First-principles data

## amorphous InGaZnO4 of low density (5.53 g/cm³), O atom (bonded to 1 In and 2 Ga; 3.95 Å from the defect) at interstitial H (charge -1; as a hydroxyl; nearest metals Ga at 2.4 Å, Zn at 2.5 Å, Zn at 2.5 Å, Zn at 2.9 Å and Ga at 3.1 Å)
LAK on r2SCAN geometries results
remark: such values missed their lab check; a learned potential made the glass; it may ionize in a larger cell; metals trap two of the electrons, and in HSE06 such forms are almost never as stable as charge +1; includes a lasting rearrangement of the glass
C_Q (e²qQ/h) of ¹⁷O: 3.72 MHz

## a-HfO2 with a surface OH coverage of 6.7 per nm², tetrakis(tert-butoxo)hafnium adsorbed on a full inhibitor layer of aniline (bound by aniline + OH* → C6H6N* + H2O; 4.2 per nm²), less one molecule per cell,, 1.19 nm² cell
transition-state theory on HSE06-D3(BJ)//r2SCAN+rVV10 results
remark: not checked against measurements; crowded by its periodic images; one patch of a glass that a learned potential made; with estimated vibrations
Arrhenius activation energy for molecular desorption (250 °C): 1.09 eV
log10 k_des (k_des in s⁻¹) for desorption of the intact molecule at 150 °C: 7.9
log10 k_des (k_des in s⁻¹) for desorption of the intact molecule at 250 °C: 10.4
log10 k_des (k_des in s⁻¹) for desorption of the intact molecule at 350 °C: 12.0

## reaction Ir(CH2CHCHCH2)Cp(g) + 15/2 chd(g) → Ir(s) + 17/2 C6H6(g) + 4 H2(g) + 3 CH4(g), chd: 1,3-cyclohexadiene
optB88-vdW//rev-vdW-DF2 results
remark: this method missed its lab check, putting depositions too far uphill
reaction energy (electronic): -6.81 eV
reaction free energy ΔG(T = 200 °C, pi = 1 bar for each gas): -11.67 eV
reaction free energy ΔG(T = 300 °C, pi = 1 bar for each gas): -12.49 eV
reaction free energy ΔG(T = 400 °C, pi = 1 bar for each gas): -13.31 eV

## S substituting for Ni at the Σ5 (210)[001] symmetric tilt grain boundary in CsCl-type NiAl, one solute atom per 0.73 nm²
RPBE results
remark: not checked against measurements
segregation energy at the most stable site, relative to a substitutional site in bulk NiAl (negative = favorable segregation): -1.23 eV

## wurtzite AlN (P63mc), interstitial N, charge -2, spin 1/2, about Cs symmetry, nucleus: Al with 5 N at 1.92 to 2.06 Å, 1.97 Å from the atom with the most spin
PBEsol on HSE06 geometries results
remark: this charge is never the stable one; the isotropic part lacks core polarization
isotropic component of the aluminum-27 hyperfine interaction: 12.9 MHz
axial part b of the aluminum-27 hyperfine interaction (A∥ = A_iso + 2b): 4.80 MHz

## Si(001)-(2×1):H at an in-plane strain of +1.5%, reaction H* + H* → H2(g) (recombinative desorption; both atoms leave one Si atom) with both atoms from the first of two neighbouring top atoms that aren't dimerised (SiH-H and SiH-H), 2.44 nm² cell
rev-vdW-DF2//r2SCAN+rVV10 results
remark: r2SCAN+rVV10 missed its lab check on barriers
forward reaction barrier, Ea,fwd: 1.81 eV
barrier for the back reaction of the adsorbed products: 0.09 eV

## SiO2 (silica) (P3_121), α-quartz structure, in tension along [2-1-10], other stresses relaxed
r²SCAN results
remark: past the first instability in r2SCAN
strain energy at 35% tensile strain: 556.6 meV atom⁻¹
strain energy at 36.2% tensile strain: 596.7 meV atom⁻¹

## clean ruthenium (0001) surface, reaction Ru(tmm)(CO)3 → Ru(tmm)(CO)2* + CO* (Ru(tmm)(CO)3 = tricarbonyl(trimethylenemethane)ruthenium) at a full inhibitor layer of methanethiol (bound by MeSH → CH3S* + ½ H2; 6.3 per nm²), less one molecule per cell,, 1.57 nm² cell, gas at 10 Pa
transition-state theory on rev-vdW-DF2//r2SCAN+rVV10 results
remark: not checked against measurements; from a constrained structure, not a true saddle; the inhibitors move aside, over an unknown barrier; the top may be a constrained point on the way into the layer; with estimated vibrations
log10 k_fwd (k_fwd in s⁻¹, adsorbed reactant) at 250 °C: -1.7

## clean platinum (111) surface, reaction Ru(tmm)(CO)3 → C7H5O3Ru* + H* (by C-H scission; Ru(tmm)(CO)3 = tricarbonyl(trimethylenemethane)ruthenium) at a full inhibitor layer of trimethoxy(propyl)silane (bound by Si(nPr)(OMe)3 → SiC6H15O3* + ½ H2; 1.8 per nm²), 1.67 nm² cell
r2SCAN+rVV10 results
remark: not checked against measurements; an unconfirmed saddle
ETS − E(separated reactants): 1.02 eV
barrier height measured from the adsorbed state: 1.61 eV
ΔETS = ETS(with inhibitor) − ETS(without inhibitor), best site on each surface: 4.05 eV

## cubic BAs (F-43m), Ru on B's site, charge +1, no free-carrier scattering, 1e20 defects/cm³
PBEsol (partly with r2SCAN force constants) + T-matrix and Boltzmann transport results
remark: the same calculation in r2SCAN missed its lab check on dopants that give free carriers; from a small supercell, whose images affect the defect strongly
average defect scattering rate of 1.5 THz phonons from the force-constant difference alone: 0.17 ns⁻¹
average defect scattering rate of 2 THz phonons from the force-constant difference alone: 0.57 ns⁻¹
average defect scattering rate of 3 THz phonons from the force-constant difference alone: 6.1 ns⁻¹
average defect scattering rate of 4 THz phonons from the force-constant difference alone: 100 ns⁻¹
average defect scattering rate of 6 THz phonons from the force-constant difference alone: 48 ns⁻¹
average defect scattering rate of 8 THz phonons from the force-constant difference alone: 23 ns⁻¹

## zinc-blende gallium phosphide (F-43m), Si_i
r²SCAN results
remark: the guest may have taken a host atom's site; this charge state isn't settled
nearest-neighbor Si-P distance (charge state +3): 2.27 Å

## gas-phase reaction Zr(NMe2)4 → ZrH(NMe2)3 + MeN=CH2
transition-state theory on PBE0-D3(BJ) results
remark: not checked against measurements; the saddle lies below the separated products
log10 of the high-pressure-limit rate constant in s⁻¹ at 200 °C: -7.0
log10 of the high-pressure-limit rate constant in s⁻¹ at 300 °C: -3.4
log10 of the high-pressure-limit rate constant in s⁻¹ at 400 °C: -0.9

## intact Hf–O bond near the amorphous HfO2/amorphous In2O3 interface, 2.0 Å into the amorphous HfO2 from interface 1, total charge 0, reaction: Hf-O + H2 → Hf-H + H-O
r2SCAN+rVV10 results
remark: one path at one site in one model; may include a change elsewhere in the stack; not checked against measurements
forward energy barrier: 0.82 eV
reverse barrier: 0.51 eV
reaction energy: 0.30 eV

## substrate-free Hf0.5Zr0.5O2 film 8 cation layers thick, cut parallel to the (011) plane of the monoclinic P21/c crystal, Hf and Zr in alternate planes, 1×2 cell, bare
r2SCAN+rVV10 results
remark: not checked against measurements
surface stress along the 5.11 Å cell edge (tensile positive): -1.52 N/m
surface stress ⊥ 5.11 Å cell edge (+ tensile, − compressive): 2.06 N/m
shear surface stress along the 5.11 Å cell edge (absolute value): 0.28 N/m

## a-Si3N4 slab terminated by NH2 (4.3 nm⁻²) and NH (4.3 nm⁻²), reaction C5H9O2* + H2O → tBuCOOH + OH* at a full inhibitor layer of pivalic acid (bound by tBuCOOH + NH2* → C5H9O2* + NH3; 3.4 per nm²), 1.16 nm² cell, gas at 10 Pa
transition-state theory on r2SCAN+rVV10 results
remark: this method missed its lab check on layers' densities and losses; a higher saddle may lie on the way; its edge-sharing tetrahedra may be unusually reactive; one patch of a glass that a learned potential made; the loss may only thin the layer; the slab has a lower form
log10 of the net rate per site in s⁻¹ at 150 °C, ignoring competing reactions: -6.9
log10 of the net rate per site in s⁻¹ at 250 °C, ignoring competing reactions: -5.7
log10 of the net rate per site in s⁻¹ at 350 °C, ignoring competing reactions: -4.8
log10 of the net rate per site in s⁻¹ at 450 °C, ignoring competing reactions: -4.2

## Ni(tmeda)Cl2 adsorbed on Ni/Si-terminated NiSi(111), tmeda: tetramethylethylenediamine
rev-vdW-DF2 results
shortest Ni–Si bond length between adsorbate and surface: 2.51 Å
shortest Cl–Si bond length between adsorbate and surface: 2.19 Å
longest Ni–N bond in the adsorbed species: 2.21 Å
longest C–N bond in the adsorbed species: 1.49 Å
adsorbate C–C bond length: 1.51 Å
longest Ni–Cl bond in the adsorbed species: 2.45 Å

## reaction Ta(N(CH3)2)3(NH)* + H* → Ta(N(CH3)2)2(NH)* + HN(CH3)2* on N-terminated ε-TaN(10-11)
rev-vdW-DF2 results
remark: this method puts whole depositions too far uphill
ΔEr (each adsorbed species calculated separately): -0.02 eV

## m-ZrO2(-111) hydroxylated with 4.5 bridging OH nm⁻², reaction Ru(tmm)(CO)3 → Ru(tmm)(CO)2* + CO (Ru(tmm)(CO)3 = tricarbonyl(trimethylenemethane)ruthenium) at a full inhibitor layer of aniline (bound by aniline + OH* → C6H6N* + H2O; 2.3 per nm²), less one molecule per cell,, 1.33 nm² cell
optB88-vdW//r2SCAN+rVV10 results
remark: not checked against measurements
reaction energy from the separated reactants to the adsorbed products: 0.07 eV
overall energy change of reaction from isolated reactants to isolated products: 0.01 eV

## Mo (molybdenum) (Im-3m), in compression along [110], other stresses relaxed
r²SCAN results
transverse strain along [001] at 11% compressive strain: 4.5 %
transverse strain along [001] at 12% compressive strain: 5.5 %
transverse strain along [001] at 13% compressive strain: 6.7 %
transverse strain along [001] at 14% compressive strain: 8.3 %

## germanium-I, F_i-V_Ge, at the measured lattice, charge -2, spin 1/2, about C1 symmetry, nucleus: Ge with 4 Ge at 2.46 to 2.52 Å, 2.52 Å from the atom with the most spin
HSE results
remark: probably depends on the cell's size; sensitive to the k-mesh
integrated spin magnetization in the atom's Voronoi volume: 0.058 electrons
site-projected net spin of s character (PAW sphere): 0.006 electrons
p-projected spin magnetization within the atom's PAW sphere: 0.024 electrons
atomic d spin population ρd (PAW sphere): 0.002 electrons

## SiCl3CH2CHCH2* → SiCl2CH2CHCH2* + Cl* on the Si-terminated NiSi2(111) surface
harmonic transition-state theory on rev-vdW-DF2 results
remark: this method missed its lab check on barriers
200 °C forward rate constant, log10(k/s⁻¹): 2.2
300 °C forward rate constant, log10(k/s⁻¹): 4.0
400 °C forward rate constant, log10(k/s⁻¹): 5.2
log10 of the site-normalized backward rate constant in s⁻¹ at unit coverages, 300 °C: -3.4
log10 of the reactive sticking coefficient at 300 °C: -5.5

## wz-Zn0.67Mg0.33O with a cation-site Be concentration of 8.33%, stress-free, one quasi-random Zn28Mg16Be4O48 cell
LDA results
remark: the same calculation in r2SCAN+rVV10 missed its lab check
high-frequency relative permittivity ε∞ perpendicular to c: 3.87
ε∞ parallel to c: 3.94

## amorphous Al2O3 with 7.2 OH per nm², reaction O-[C3H9Si]* + MoO2Cl2 → O-MoOCl2(O[C3H9Si])* at a full inhibitor layer of (dimethylamino)trimethylsilane (bound by SiMe3(NMe2) + H* → SiC3H9* + C2H7N; 2.7 per nm²), less one molecule per cell,, 1.11 nm² cell
optB88-vdW//r2SCAN+rVV10 results
remark: not checked against measurements; from a constrained structure, not a true saddle; one patch of a glass that a learned potential made; the slab has a lower form
ETS − E(separated reactants): 0.16 eV
barrier height measured from the adsorbed state: 1.64 eV

## a shorted capacitor of wurtzite Ga0.67Sc0.33N (0001) between N-ended WN(0001) electrodes, 8 cation planes thick, ordered alloy with zigzag chains of the rarer cation, NiAs-type WN strained to fit the film, abrupt single-domain model, planes counted from the interface that the polarization points away from
r2SCAN+rVV10 results
remark: not checked against measurements; an electrode reconstructed
average cation Bader charge in cation layer 1: 1.72 e
average cation Bader charge in cation layer 2: 1.71 e
average cation Bader charge in cation layer 3: 1.70 e
average cation Bader charge in cation layer 4: 1.70 e
average cation Bader charge in cation layer 5: 1.69 e
average cation Bader charge in cation layer 6: 1.70 e

## surface reaction CHCHCHCHCH_ads → CHCHCHCH_ads + CH_ads at the N/Ti-terminated (100) surface of TiN
harmonic transition-state theory on optB88-vdW//rev-vdW-DF2 results
remark: the same calculation in rev-vdW-DF2 missed its lab check on barriers
200 °C forward rate constant, log10(k/s⁻¹): -3.7
300 °C forward rate constant, log10(k/s⁻¹): -0.8
400 °C forward rate constant, log10(k/s⁻¹): 1.3
log10 of the site-normalized backward rate constant in s⁻¹ at unit coverages, 300 °C: 8.3

## atomic O adsorbed on bare zinc-blende ZnS(110), coverage 0.82 per nm²
r2SCAN+rVV10 results
remark: a bond of the surface opens
net QTAIM charge of the adsorbate: -1.19 e
shift in the local vacuum level above the surface upon adsorption: 0.20 eV
unsigned net spin moment of the adsorbate by Hirshfeld population analysis: 0.00 Bohr magnetons

## rutile-type TiO2 with 1 substitutional Sc on the Ti sublattice and 1 interstitial Li per 8-formula-unit cell, lowest arrangement found, stress-free, space group P-1, the ideal rutile cell's axes a ≤ b, single domain at 0 K and fixed strain
LDA results
remark: the same calculation in r2SCAN+rVV10 missed its lab check; functionals disagree on whether it's polar; undoped rutile TiO2 comes out much too soft
average static dielectric constant: 176
static εr (E ∥ a): 117
εb(0): 260
static permittivity parallel to the c axis: 151

## COS adsorbed on a free monolayer of MoS2, coverage 0.72 per nm², intact
r2SCAN+rVV10 results
shortest nonbonded S···S distance between adsorbate and surface: 3.67 Å
largest change in carbon-oxygen bond length on adsorption: 0.000 Å
largest change in sulfur-carbon bond length on adsorption: 0.000 Å

## Ar + La system (two neutral atoms in free space), lowest electronic state found, spin-unrestricted
scalar-relativistic Hartree-Fock results
remark: unlike r2SCAN's
net number of unpaired electrons at 0.3 Å: 3
net number of unpaired electrons at 0.35 Å: 3
net number of unpaired electrons at 0.9 Å: 3
net number of unpaired electrons at 1 Å: 5
net number of unpaired electrons at 2.4 Å: 3
net number of unpaired electrons at 2.6 Å: 3

## single Cu_Si defect 4.5 Å beneath the Si-terminated CoSi2(111) surface
rev-vdW-DF2 results
remark: this method missed its lab check on pure metals; the thin clean slab is slightly more stable with its upper planes slid
energy to replace one silicon atom with copper using the elemental solids as reservoirs: 1.22 eV
segregation energy relative to the equivalent site 6.1 Å below the surface (negative if this site is favored): -0.01 eV

## polar orthorhombic (Pca21) Hf0.5Zr0.5O2 with Ga on 6.25% of the cation sites and compensating vacancies on 1.56% of the O sites, clamped to the polar phase's (001) plane at -1% biaxial strain, in its own lowest orientation, one quasi-random Hf15Zr15Ga2O63 cell
r²SCAN results
remark: not checked against measurements
smallest of the three pseudocubic lattice parameters: 4.988 Å
middle pseudocubic lattice parameter: 5.104 Å
longest pseudocubic lattice parameter: 5.211 Å

## amorphous hydrogenated silicon carbonitride (a-SiCN:H) containing 39 at.% hydrogen (Si36N22C28H54 model), one N2 molecule, at one cell's lowest site, centred 2.17 Å from the nearest atom of the undisturbed glass, closest contact N to H 2.57 Å
r2SCAN on r2SCAN+rVV10 geometries results
remark: not checked against measurements; the glass is a bond-switching model
solution energy (relative to the free gas, negative if bound): 0.08 eV